Calculated properties

With DFT-r2SCAN, we obtain for Sc3Nb2N6 [C2/m] a heat of formation of -1.65 eV atom⁻¹.
Calculations on NiAc2O4 [I4/mmm] with r2SCAN+U yield a magnetization M of 0.00 μB per atom.
Calculations on MnGa2Se4 [I-4] with r2SCAN+rVV10 yield a theoretical density of 4.92 g/cm3, an energy relative to competing phases of -10 meV atom⁻¹ and a crystal binding energy relative to isolated atoms of 3.68 eV atom⁻¹.
Calculations on Mo2ReC2 [I4/mmm] with DFT-PBE yield a magnetization M of 0.00 μB per atom.
Calculations on La3MgBi5 [P6_3/mcm] with DFT-r2SCAN yield a magnetization M of 0.00 μB per atom.
Calculations on CsHgI2Br [Pbam] with DFT-HSE06 yield a calculated energy band gap of 0.84 eV.
With the Wannier-Mott model (on r2SCAN's masses and permittivity), we obtain for BaCdS2 [Pnma] (remark: by the Wannier-Mott model) a calculated exciton binding energy included in the optical gap of 0.11 eV.
With r2SCAN+rVV10, we obtain for CdSi5P5Cl2 [P3m1] a modulus of elasticity in shear of 25 GPa and a modulus of elasticity in tension of 62 GPa.
Calculations on double perovskite Ba2NiMoO6 [Fm-3m] with DFT-r2SCAN yield a heat of formation of -2.52 eV atom⁻¹.
Calculations on BaCrSe2 [Pmmn] with DFT-r2SCAN (remark: the magnetic order is undecided) yield a largest atomic magnetic moment of 3.49 μB, a spontaneous magnetization of 0.42 T, a magnitude of the spin polarisation P at the Fermi energy of 100 % and an E(lowest non-FM order) − E(FM) of 1 meV per magnetic atom.
With DFT-HSE06, we obtain for Cs2CuAuCl6 [I4/mmm] a mean atomic volume of 30.9 Å3/atom.
Calculations on Li3Mn3GeAs2 [P-62m] with DFT-r2SCAN yield a heat of formation of -0.50 eV atom⁻¹.